When Ti3Mo3Co7 in #160 is calculated with LDA, the ΔEf is -0.27 eV atom⁻¹.
When Mg5CdO6 in Cm is calculated with GGA-PBE (remark: doubtful: it includes the strain energy of another functional's geometry), the ΔEf is -2.32 eV atom⁻¹.
When GdLaCu2Ge4 in Immm is calculated with PBE+U, the ΔEf is -0.55 eV atom⁻¹.
When Si3TiO8 in #215 is calculated with GGA-PBEsol, the ΔEf is -2.11 eV atom⁻¹.
We ran GGA-PBEsol on MgMnTe2 in #8 and found that its ΔEf is -0.38 eV atom⁻¹.
We ran rev-vdW-DF2 on SnGeSe2 in Cmc21 and found that its ΔEf is -0.34 eV atom⁻¹.
We ran r²SCAN on Bi5AsSe4Te5 in #156 (remark: doubtful: it includes the strain energy of another functional's geometry) and found that its ΔEf is -0.26 eV atom⁻¹.
We ran LDA on Ni2Ga in #194 (remark: doubtful: it includes the strain energy of another functional's geometry) and found that its ΔEf is -0.38 eV atom⁻¹.
We ran GGA-PBEsol on AuBiCl4 in C2/m (remark: doubtful: it includes the strain energy of another functional's geometry) and found that its ΔEf is -0.62 eV atom⁻¹.
We ran vdW-DF-cx on MgZnSe2 in R-3m and found that its ΔEf is -0.90 eV atom⁻¹.
We ran GGA-PBE on Dy6Ni2Ga in #71 and found that its ΔEf is -0.37 eV atom⁻¹.
We ran GGA-PBE on CrMoO6 in P4mm and found that its ΔEf is -1.71 eV atom⁻¹.
When Hg2Cd2S3Se in P3m1 is calculated with r²SCAN (remark: doubtful: it includes the strain energy of another functional's geometry), the ΔEf is -0.49 eV atom⁻¹.
When ScCu2 in I4/mmm is calculated with GGA-PBE (remark: doubtful: it includes the strain energy of another functional's geometry), the ΔEf is -0.26 eV atom⁻¹.
We ran GGA-PBEsol on InLiS in Pma2 (remark: doubtful: it includes the strain energy of another functional's geometry) and found that its ΔEf is -0.67 eV atom⁻¹.
When WAs2 in #139 is calculated with SCAN (remark: doubtful: it includes the strain energy of another functional's geometry), the ΔEf is 0.29 eV atom⁻¹.
When Sn4S2TeSe in #6 is calculated with PET-OMAD-S (machine-learned potential) (remark: doubtful: it includes the strain energy of another functional's geometry), the ΔEf is -0.37 eV atom⁻¹.
We ran GGA-PBEsol on Sr2ZrRuO6 in #123 (remark: doubtful: it includes the strain energy of another functional's geometry) and found that its ΔEf is -2.57 eV atom⁻¹.
When SnGeSb2Te5 in #160 is calculated with rev-vdW-DF2, the ΔEf is -0.14 eV atom⁻¹.
When CoFe in Fd-3m is calculated with GGA-PBEsol, the ΔEf is 0.08 eV atom⁻¹.
When Al2AsSb in #8 (ordering with Cm symmetry, 50% of pairs unlike) is calculated with PBE+D3(BJ) (remark: doubtful: it includes the strain energy of another functional's geometry), the ΔEf is -0.20 eV atom⁻¹.
When MgZn5Te6 in #25 is calculated with GGA-PBE (remark: doubtful: the cell isn't fully relaxed), the ΔEf is -0.63 eV atom⁻¹.
We ran GGA-PBE on NbWS4 in #187 (remark: doubtful: it includes the strain energy of another functional's geometry) and found that its ΔEf is -0.93 eV atom⁻¹.
We ran PBE+U on CoGaO3 in #63 and found that its ΔEf is -1.67 eV atom⁻¹.
When Ta2NbP3 in #156 is calculated with LDA (remark: doubtful: it includes the strain energy of another functional's geometry), the ΔEf is -0.11 eV atom⁻¹.
When Ga2Al2NSb3 in Pm is calculated with GGA-PBEsol, the ΔEf is -0.02 eV atom⁻¹.
When Cr2MoN3 in #190 is calculated with SevenNet-l3i5 (machine-learned potential), the ΔEf is -0.46 eV atom⁻¹.
We ran PET-OMAD-S (machine-learned potential) on HfTi2NbSi4 in Pmmm and found that its ΔEf is -0.53 eV atom⁻¹.
We ran PBE+D3(BJ) on TiSnTaS6 in P3m1 and found that its ΔEf is -1.01 eV atom⁻¹.
When Ir6GeAs in #166 is calculated with GGA-PBE (remark: doubtful: it includes the strain energy of another functional's geometry), the ΔEf is 0.35 eV atom⁻¹.
When TaV2NbSi4 in Pmmm is calculated with GGA-PBEsol, the ΔEf is -0.34 eV atom⁻¹.
When Ba2NiVO6 in P4/mmm is calculated with r²SCAN (remark: doubtful: it includes the strain energy of another functional's geometry), the ΔEf is -2.41 eV atom⁻¹.